According to DFT-r2SCAN, Au<sub>2</sub>Mg<sub>10</sub>Ba [Fmmm] has an incompressibility of 42 GPa.

At the DFT-r2SCAN level, AuCu<sub>4</sub>La<sub>2</sub>Ge<sub>3</sub> [P-4m2] shows an incompressibility of 103 GPa.

At the DFT-r2SCAN level, VRu5Ga4 [P4/mmm] shows an incompressibility of 237 GPa.

According to DFT-r2SCAN, CoTbSi [Pnma] has an incompressibility of 94 GPa.